Computed values

According to r2SCAN ΔSCF on r2SCAN+rVV10 geometries, a C atom (bonded to H, 2 C and Co; one of 5 alike) of intact adsorbed CoCp(CO)2 on Cu(111) (clean surface) (θ = 1.14 nm⁻²) (remark: not checked against measurements) has a core-level C 1s binding-energy shift (relative to C bonded to H, 2 C and Co in gaseous CoCp(CO)2, after adding the adsorbate-free surface's work function) of -1.54 eV, an initial-state part of the C 1s shift (relative to C bonded to H, 2 C and Co in gaseous CoCp(CO)2, after adding the adsorbate-free surface's work function) of 1.01 eV and a final-state (screening) part of the C 1s shift (relative to C bonded to H, 2 C and Co in gaseous CoCp(CO)2, after adding the adsorbate-free surface's work function) of -2.55 eV.
According to PBEsol ΔSCF on r2SCAN geometries, Si on C's site next to interstitial H in C (Fd-3m) (charge +1, atom: C with 3 C at 1.52 Å and 1 Si at 1.72 Å, 1.7 Å from the defect) (remark: such values missed their lab check) has a C 1s core-level shift (CLS) referenced to the ideal bulk crystal of -0.48 eV.